First-principles data

* Y2CoNi (P21/m): DFT (r2SCAN) volume 20.4 Å^3/atom
* Bi2O2Se (C2/c): r²SCAN+rVV10 m*_DOS,h 3.1 m0, N_v at 300 K 1.4e+20 per cm³, energy offset between the first and second valence bands 0.15 eV